Computed values

With DD-r2SCANH, we obtain for monoclinic B1 K2 Li1 O3 (C2) a calculated largest E_g near the Fermi energy of 7.998 eV and a calculated E_LUMO − E_HOMO of 7.998 eV.
With HSE, we obtain for In substituting for Ge (site 4 of 6) in SnGe11 (C2) (1 in 22) (remark: doubtful: it includes the strain energy of another functional's geometry) a substitution energy E_sub of 0.7 eV.
Calculations on monoclinic Cd1 S1 Se1 Zn1(0 1 0) (Pm) (film thickness 10.1 Å) with HSE yield a conduction band minimum below the vacuum level of 3.7 eV.
With HISS, we obtain for trigonal Ba1 P2 Pd2 Sr1(11-20) (P-3m1) (film thickness 6.2 Å) (remark: doubtful: it includes the strain energy of another functional's geometry) a specific surface energy of 0.9 J/m².
Calculations on monoclinic Cd1 O3 Sn1 Zn1 (P2_1/m) with HSE yield a calculated E_g^dir of 2.586 eV.
With HSE03, we obtain for tetragonal O1 Te1 U1 (P4/nmm) a maximum site-projected spin moment of 1.742 Bohr magnetons. Experimentally, it has an ordered moment of 2.7 μB (for U, 78 K).
Calculations on cadmium replacing gallium (Cd(Ga)) in L12 Fe3Ga (1/8 substitution) with BEEF-vdW yield a N(E) within ~0.4 eV of E_F of 0.634 states/eV per atom, a spin polarization near the Fermi level of -48.30 %, a total spin moment m_s of the cell of 56.68 Bohr magnetons and a maximum site-projected spin moment of 2.443 Bohr magnetons.
Calculations on neutral interstitial helium (He(i)) in monoclinic As1 Cd2 Sb3 Sn2 (C2) (supercell size: 32 atoms, reference: pure elements) with HSE (remark: doubtful: it includes the strain energy of another functional's geometry) yield a formation enthalpy of 0.4 eV.